DFT results

Within PBEsol, antifluorite dilithium telluride (+2.4% strain along the [111] axis, no transverse cell relaxation) is found to have a mean electron effective mass of 0.35 m_e. Within PBEsol, tetragonal InAl₂BN₄ in P4̄2m, #111 (+2% strain along the [001] axis, no transverse cell relaxation) is found to have a mean electron effective mass of 0.26 m_e. rock-salt SrS in Fm-3m (-1.5% biaxial strain in the (001) plane) was studied in PBEsol (remark: doubtful), where its mean electron effective mass equals 0.39 m_e. tetragonal TlYSe₂ in I4/mcm, #140 was studied in PBEsol, where its mean electron effective mass equals 0.30 m_e. Within SCAN, wurtzite boron monophosphide (ε_biax = +1.6% in the (112̄0) plane) is found to have a mean electron effective mass of 0.35 m_e. In experiments on unstrained BP (zincblende, F-43m), the electron mass is 0.67 m_e (300 K). Within PBE, rhombohedral InAlN₂ in R3m, #160 (ε_biax = -3% in the (0001) plane) is found to have a mean electron effective mass of 0.14 m_e. tetragonal Al₂BP₃ in I4̄m2, #119 (under uniaxial strain of -0.5% in the [100] direction) was studied in optB86b-vdW, where its mean electron effective mass equals 0.34 m_e. tetragonal Na₂HI in P4/mmm, #123 was studied in MS2, where its mean electron effective mass equals 0.44 m_e. Within PBEsol, zinc-blende CdTe in F-43m (-1.2% biaxial strain in the (001) plane) is found to have a mean electron effective mass of 0.06 m_e. As measured, unstrained CdTe (F-43m) has an electron mass of 0.11 m_e (density-of-states). Within LDA, rorisite (CaFCl) (ε_biax = +3% in the (001) plane) is found to have a mean electron effective mass of 0.64 m_e. Within PBEsol, indium monophosphide (InP) (under uniaxial strain of -1.5% in the [001] direction) is found to have a mean electron effective mass of 0.05 m_e. In experiments on unstrained InP (F-43m), the electron mass is 0.077 m_e (conductivity). Within r²SCAN, zinc-blende ZnO (under uniaxial strain of +1.2% in the [110] direction) is found to have a mean electron effective mass of 0.18 m_e. In the lab, unstrained ZnO (hexagonal (C6v), P63mc) shows an electron mass of 0.28 m_e (single crystal).